{"compound": "(112̄0) TiVInC surface", "space_group": "P6₃mc", "system": "film thickness 4.6 Å", "method": "r²SCAN+rVV10", "work function [eV]": 3.91}
{"compound": "InAu2Sb", "space_group": "Pmmn", "system": "(100) surface, 6.5 Å film", "method": "LDA", "work function [eV]": 4.70}
{"compound": "TiF", "system": "F-site Cl (Cl_F) in a sheet, site fraction 1/18", "method": "LDA", "work function [eV]": 4.52}
{"compound": "TiSn2TaS8", "system": "neutral S vacancy (next to 2 Sn and 1 Ti) in a sheet, 36-atom cell", "method": "LDA", "work function [eV]": 6.00}
{"compound": "Ta₂S", "system": "Ta-site vanadium (13-fold site) in a sheet, 12.5% V-doped", "method": "HSE12s", "remark": "doubtful", "work function [eV]": 4.01}
{"compound": "Se", "system": "(001) film, about 11 Å thick", "method": "r²SCAN+D3(BJ)", "work function [eV]": 4.92}
{"compound": "(100) ScZrS surface", "space_group": "P4/nmm", "system": "film thickness 7.2 Å", "method": "HSE06", "work function [eV]": 3.22}
{"compound": "HfNbSn", "space_group": "I4/mmm", "system": "(001) surface, 22.7 Å film", "method": "r2SCAN", "work function [eV]": 3.77}
{"compound": "(101̄0) Ru₅Co surface", "space_group": "R32", "system": "film thickness 5.3 Å", "method": "r2SCAN", "remark": "doubtful", "work function [eV]": 4.46}
{"compound": "(100) TaAlB surface", "space_group": "Cmcm", "system": "film thickness 9.9 Å", "method": "HSE06", "work function [eV]": 4.50}
{"compound": "(100) MgLaAgSi₂ surface", "space_group": "I4̄m2", "system": "film thickness 6.4 Å", "method": "LDA", "work function [eV]": 4.12}
{"compound": "Ta3NbV", "space_group": "C2/m", "system": "(010) surface, 6.8 Å film", "method": "PBEsol", "work function [eV]": 4.80}
{"compound": "TiRu₂Si", "system": "thin film exposing the (110) face, thickness ≈ 15 Å, Ge substituted for the outermost Si", "method": "r2SCAN", "work function [eV]": 4.28}
{"compound": "(100) Ni₄Zn₃Ge surface", "space_group": "I4/mmm", "system": "film thickness 3.8 Å", "method": "r2SCAN", "work function [eV]": 4.55}
{"compound": "Ti5C4O", "space_group": "Immm", "system": "(001) surface, 15.2 Å film", "method": "HSE06", "work function [eV]": 3.48}
{"compound": "WP2", "space_group": "Cmc21", "system": "(100) surface, 7.9 Å film", "method": "PBEsol", "work function [eV]": 4.78}
{"compound": "CaNi4Sn6", "space_group": "I-42m", "system": "(001) surface, 14.0 Å film", "method": "GAM", "work function [eV]": 4.19}
{"compound": "(110) Zr₅RuCo₄ surface", "space_group": "P4/mmm", "system": "film thickness 4.5 Å", "method": "r2SCAN", "work function [eV]": 3.84}
{"compound": "(010) Co₂Ag₃Al₃ surface", "space_group": "Cm", "system": "film thickness 5.7 Å", "method": "PBEsol", "work function [eV]": 4.29}
{"compound": "(101̄1) Sc₆BiO₁₂ surface", "space_group": "R3̄", "system": "film thickness 11.9 Å", "method": "SG4", "work function [eV]": 6.30}
{"compound": "(110) YAuCuIn surface", "space_group": "F4̄3m", "system": "film thickness 4.8 Å", "method": "PBEsol", "work function [eV]": 3.75}
{"compound": "(100) ZrNiGe surface", "space_group": "Pnma", "system": "film thickness 13.0 Å", "method": "r2SCAN", "work function [eV]": 4.53}
{"compound": "Sr₂PdIn₂", "system": "thin film exposing the (001) face, film thickness ~11 Å, plane indexed on the ordered lattice, Sn replacing the outermost In atoms", "method": "HSE06", "work function [eV]": 3.29}
{"compound": "(110) Mg₃Pd₂In surface", "space_group": "P4/mmm", "system": "film thickness 6.6 Å", "method": "HSE06", "remark": "doubtful", "work function [eV]": 3.95}